Simulation summary

OH-terminated m-HfO2(-111) (terminal OH: 2.3 nm⁻², bridging OH: 2.3 nm⁻²), surface Hf atom (bonded to 6 O, and to N of the adsorbate; 1.9 Å below the adsorbate-free surface's top heavy atom) beside the adsorbed product of the step OH* + aniline → NHPh* + H2O, surface coverage 0.76 nm⁻² by PBEsol ΔSCF on r²SCAN+rVV10 geometries (remark: its lab check passed, but had no case like this; its calibration, in a metal, may not carry over; the product may have lower forms; less sure for a transition metal in a compound) => core-level Hf 4f7/2 binding energy (from the vacuum level of the adsorbate-free surface, calibrated to one measured line) 20.67 eV